Simulation summary

crystal; system; theory; remark; shortest bond length Hf-O [Å]; longest bond length Hf-O [Å]; bond length Hf-F (to the adsorbate) [Å]
hydroxyl-covered monoclinic HfO₂(001) with a bridging OH density of 7.6 × 10¹⁴ cm⁻²; "surface Hf atom (bonded to 6 O, and to F of the adsorbate; 1.1 Å below the adsorbate-free surface's top heavy atom) beside intact adsorbed XeF2, adsorbate coverage of 0.95 per nm²"; r2SCAN+rVV10; at best metastable, as a reacted form is lower; 1.98; 2.23; 2.35